Computed values

At the sX-LDA level, the (001) surface of CsAlTe2 in C2/c (11.9 Å film) shows a calculated VBM–CBM gap of 2.57 eV.
According to optPBE-vdW, Sc substituting for Ta (Sc<sub>Ta</sub>) in TaV<sub>2</sub> Laves phase in #227 (1 out of 8) has a substitution energy E<sub>sub</sub> of 1.36 eV.